First-principles data

r2SCAN+D3(BJ) run on C8H12 [C2/c], at 6 GPa finished: largest C–ligand distance in the first coordination shell = 1.522 Å, volume change = -22.14 %
DFT-HSE06 run on Ni6GaZr [P4/mmm] finished: C33 = 266.7 GPa, C44 = 112.4 GPa, ν (Hill average) = 0.317, longitudinal wave velocity of the polycrystalline aggregate = 5.725 km s⁻¹, vt (polycrystal) = 2.964 km s⁻¹, θD from the mean sound velocity = 432.4 K
AM05 run on Au3Cu2 [R-3m] finished: N(E) within ~0.2 eV of EF = 0.295 states/eV per atom
HSE03 run on Pd2TiZr [P4/mmm], -1.5% equibiaxial strain in (001), other strain components zero finished: N(E) within ~0.2 eV of EF = 0.649 states/eV per atom, average Fermi velocity = 4.902 10⁵ m/s
SevenNet-0 (machine-learned potential) run on Ti2FeSi2 [P4/mbm] finished: formation energy per atom = -0.75 eV/atom
RPA@PBEsol run on Pd3Al [Pm-3m] (remark: doubtful: it includes the strain energy of another functional's geometry) finished: formation energy per atom = -0.64 eV/atom
SOGGA run on SnCoIrV [F-43m] finished: formation energy per atom = -0.16 eV/atom
DFT (LDA) run on C16H4F6P2Te2 [P-1] (remark: doubtful: it includes the strain energy of another functional's geometry) finished: formation energy per atom = -0.21 eV/atom